Computed values

Ge5SiN8 (Pm), neutral N vacancy (V_{N}) (site 6 of 8), 28 atoms per supercell, pure elements as reference
functional: PBEsol
E_form: 2.6 eV

rock-salt RbCl (Fm-3m), (001) surface, 16.3 Å film
functional: r²SCAN+D3(BJ)
ionization potential (IP): 6.3 eV

TiZrSi2 (100) (Pmn2_1), 5.6 Å thin film
functional: PET-OMat-S (machine-learned potential)
surface energy per unit area: 1.8 J m⁻²

CdMgSe2 (110) (I-42d), 17.0 Å thin film
functional: PBEsol
⟨dNN⟩: 2.563 Å
vertical distance between the film's topmost and bottommost nuclei: 15.32 Å
minimum distance between any two atoms: 2.506 Å

Mo4SSe7 (Pm), neutral Se vacancy (V_{Se}) (site 2 of 7), 24 atoms per supercell, pure elements as reference
functional: PBEsol
remark: doubtful: it includes the strain energy of another functional's geometry
E_form: 3.0 eV

WCu2S2Se2 (P2), two-dimensional structure, 2L
functional: rSCAN
computed bandgap energy: 1.4 eV

silicon (Si) (Ia-3), (001) face, 13.3 Å layer with hydrogen surface passivation
functional: PBE
film thickness t between the outermost non-hydrogen atom centers: 11.14 Å
shortest distance between non-H atoms: 2.321 Å

TaNbC2 (Pm)
functional: r2SCAN
V/N: 12 Å^3/atom